Calculations on Bi₂Si₃O₉ (P6₃/m, no. 176) (at 8 GPa) with DD-RSH-CAM yield a computed direct band gap of 6.318 eV.
With r2SCAN-L, we obtain for ZrHfGa₄ (P6/mmm, no. 191) (remark: doubtful: it includes the strain energy of another functional's geometry) a formation energy per atom of -0.40 eV per atom.
Calculations on RaPb₂P₂ (P3̄m1, no. 164) with r²SCAN yield a formation energy per atom of -0.41 eV per atom.
Calculations on Co4Ag3 (I4/mmm) with v2-sregTM yield a N(E) within ~0.2 eV of EF of 0.650 states/eV per atom, a spin polarisation in the vicinity of the Fermi level of -61.75 % and a max. atomic spin moment ms of 1.758 μ_B.